- alpha-quartz SiO2 in P3221, interstitial O, charge -1, spin 1/2, about C1 symmetry: DD-PBE0 on HSE06 geometries total oxygen spin population 1.04 electrons, total silicon spin population -0.04 electrons
- wurtzite zinc monoxide, Zn-site vanadium, charge state +2, total spin 1/2, point group approx. Cs: r2SCAN on HSE06 geometries total oxygen spin population 0.04 electrons, total vanadium spin population 0.94 electrons, total zinc spin population 0.02 electrons